K2TaNbO6 (Fm-3m) | DFT-PBEsol | ΔEf -2.67 eV per atom